DFT results

With PBE+D3(BJ), we obtain for CaCdBr4 (C2/m) an average spacing between adjacent layers of 6.293 Å.

Calculations on a neutral Mo interstitial in TaMoS2Te2 (P-6m2) (24-atom cell, from the pure elements) with rev-vdW-DF2 yield a formation enthalpy of 1.9 eV.

Calculations on MoSiC2 (P63mc, No. 186) with GGA-PBE yield a C33 of 429.5 GPa, a C44 of 76.92 GPa, a Poisson's ratio (Voigt–Reuss–Hill average) of 0.294, a longitudinal sound speed in the polycrystalline material of 8.127 km s⁻¹, a polycrystalline transverse sound velocity of 4.393 km s⁻¹ and an elastic-constant Debye temperature T_D of 642.3 K.

With rev-vdW-DF2, we obtain for an isolated sheet of ordered Sn0.5Ge0.5Se (P21/m, No. 11) (2-layer) a cleavage energy E_cl of 0.4 J m-2.

With HSE03, we obtain for LiAlO2 (P41212) a theoretical maximum bandgap in the neighbourhood of the Fermi energy of 6.231 eV and a theoretical gap between the highest occupied and lowest unoccupied levels of 6.231 eV.

With GGA-PBEsol, we obtain for iridium cobalt silicide (IrCoSi4) (R-3m, No. 166) a mean density of states in a window of roughly ±0.4 eV centred on E_F of 0.340 states/eV per atom.

Calculations on gold thallium iodide (AuTlI4) (P21/c, No. 14) with TPSS yield a theoretical bandgap energy of 0.2 eV.

Calculations on face-centered cubic Al with GGA-PBE yield a mean density of states in a window of roughly ±0.4 eV centred on E_F of 0.415 states/eV per atom.

With DFT-LDA, we obtain for a (110)-oriented surface of gallite (CuGaS2) (3.8 Å thick film) (remark: doubtful: it includes the strain energy of another functional's geometry) a surface energy of 0.7 J m-2.

With MS2, we obtain for Ag(Si) (site 4 of 4) in SiO2 (P1, No. 1) (1 out of 8) a total magnetization of the cell of 1 μ_B and a largest local spin magnetic moment μ_spin of 0.267 μ_B.

With r2SCAN meta-GGA, we obtain for a (110)-oriented surface of Ta-Ru-Al compound TaRu2Al (P4/mmm, No. 123) (8.7 Å thick film) (remark: doubtful: it includes the strain energy of another functional's geometry) a surface energy of 2.6 J m-2.

With MACE-MPA-0 (machine-learned potential), we obtain for Sc(Nb) in NbMoSe3Te (P3m1, No. 156) (1 out of 4) (remark: doubtful: it includes the strain energy of another functional's geometry) a ΔE_sub of -0.8 eV.